First-principles data

crystal & space group & system & method & remark & Fermi contact term of the ¹¹⁹Sn hyperfine interaction [MHz] & anisotropic part (A∥ − a)/2 of the ¹¹⁹Sn hyperfine interaction [MHz] \\
\hline
rutile tin dioxide & P4$_2$/mnm & Sn-site Mg, charge +1, spin 3/2, about Cs symmetry, nucleus: Sn with 6 O at 2.02 to 2.20 Å, 2.2 Å from the atom with the most spin, mean of 2 alike & DD-PBE0 on HSE06 geometries & a lower, rearranged state exists; the ground state is unsure; the isotropic part lacks core polarization & 42.3 & 1.87 \\